Task: estimate the scalar-relativistic r²SCAN result for an isolated neutral Br–Pt atom pair (μ < 0 if Pt is δ−, lowest-energy electronic solution found).
Answer: dipole moment at a separation of 0.8 Å -0.85 D, dipole moment at a separation of 0.9 Å -1.13 D, dipole moment at a separation of 1 Å -0.32 D, dipole moment at a separation of 1.1 Å -0.32 D, dipole moment at a separation of 1.2 Å 0.26 D and dipole moment at a separation of 1.3 Å 0.61 D

Task: estimate the r²SCAN+rVV10//rev-vdW-DF2 result for the dissociation of Mo(N(CH₃)₂)4* into Mo(CH₃NCH₂)(N(CH₃)₂)3* and H* on Mo(110) with 24.0 preadsorbed B atoms per nm² (1.75 nm² surface supercell) (remark: the same calculation in rev-vdW-DF2 missed its lab check on clean surfaces' barriers; the search may have missed a lower arrangement of the layer; the clean surface's value is doubtful; the clean surface's cell may differ in width).
Answer: transition-state destabilization relative to the clean surface, both energies referenced to the gas (positive = less stable) 0.48 eV